| Crystal | Symmetry | System | Functional | Remark | Electron capture cross-section σn at 300 K via direct multiphonon emission, defect charge q = 0 before capture [cm²] |
|---|---|---|---|---|---|
| monoclinic ZrO2 | P2_1/c | Cl_O, on the O site with 3 Zr neighbours at a mean 2.09 Å, net spin 1 μB at charge 0 and 0 μB at charge -1 | HISS + one-dimensional multiphonon theory with HSE06 coupling | a lower electronic state was found; near or past the s-wave limit, so it only shows fast capture; such values missed their lab check badly, and real capture can be far faster | 5.6e-15 |